Calculated properties

When cubic CaLaAgGa [F-43m, #216] is calculated with HSE06, the energy of formation is -0.45 eV per atom.
When trigonal Hf2NbC3 [P-3m1, #164] is calculated with WC (remark: doubtful: it includes the strain energy of another functional's geometry), the energy of formation is -0.97 eV per atom.
We ran GGA-PBEsol on orthorhombic YMoN3 [Cmcm, #63] and found that its energy of formation is -1.00 eV per atom.
When cubic Y6Al2O [Fm-3m, #225] is calculated with LAK, the energy of formation is -0.86 eV per atom.
We ran r2SCAN+D3(BJ) on Hf2TiSe4S2 [C2/m] and found that its energy of formation is -1.57 eV per atom.
We ran MACE-MPA-0 (machine-learned potential) on monoclinic Ba3SiSe3SO [Cm, #8] and found that its energy of formation is -1.83 eV per atom.
We ran N12 on orthorhombic Ir6Zn3ZrAl2 [Immm, #71] and found that its energy of formation is -0.65 eV per atom.
We ran r2SCAN+rVV10 on rhombohedral SrAuH3 [R3m, #160] and found that its energy of formation is -0.39 eV per atom.
When trigonal lithium indium sulfide (LiInS2) [P3m1, #156] is calculated with SOGGA, the energy of formation is -0.88 eV per atom.
When cubic ZrPd2Ga [Fm-3m, #225] is calculated with WC (remark: doubtful: it includes the strain energy of another functional's geometry), the energy of formation is -0.75 eV per atom.
When rhombohedral LaScSe2 [R-3m, #166] is calculated with PBEsol+SOC (remark: doubtful: it includes the strain energy of another functional's geometry), the energy of formation is -1.83 eV per atom.
We ran MACE-MPA-0 (machine-learned potential) on TiRu2Pt2Al3 [P4mm] and found that its energy of formation is -0.87 eV per atom.
We ran optB88-vdW on orthorhombic VWTi2Si4 [Pmm2, #25] (remark: doubtful: it includes the strain energy of another functional's geometry) and found that its energy of formation is -0.20 eV per atom.
We ran PET-MAD-S 1.6 (machine-learned potential) on TiCu4Al [F-43m] and found that its energy of formation is -0.15 eV per atom.
When trigonal CsPdO6Br [P312, #149] is calculated with SevenNet-0+D3(BJ) (machine-learned potential), the energy of formation is -0.32 eV per atom.
When TiRh2Sn [I4/mmm] is calculated with r²SCAN, the energy of formation is -0.79 eV per atom.
We ran GGA-PBEsol on Cd2OSe [I-42d] and found that its energy of formation is -0.75 eV per atom.
We ran GGA-PBEsol on Ca2Bi2AlBO8 [Cm] and found that its energy of formation is -2.25 eV per atom.
We ran MS-B86bl on orthorhombic ZrAgGa [Amm2, #38] and found that its energy of formation is -0.43 eV per atom.
We ran HSE06 on rhombohedral HgAl2Se2 [R-3m, #166] and found that its energy of formation is -0.66 eV per atom.
We ran r²SCAN on hexagonal Au2Sn3In [P-6m2, #187] and found that its energy of formation is 0.04 eV per atom.
When tetragonal CdZnGe2Sb4 [I-4, #82] is calculated with r²SCAN, the energy of formation is -0.03 eV per atom.
When orthorhombic Zr3Ti3Mn2CoPd3 [Cmm2, #35] is calculated with HSE06, the energy of formation is -0.19 eV per atom.
When tetragonal Al6P5As [P-4m2, #115] is calculated with PET-OMAD-S (machine-learned potential), the energy of formation is -0.54 eV per atom.